{"compound": "IrBO3", "space_group": "R-3c", "method": "HSE06", "calculated direct gap Eg^dir [eV]": 3.56}
{"compound": "rhombohedral PbAc2I2", "space_group": "R-3m", "method": "rev-vdW-DF2", "net magnetization [μB per atom]": 0.00}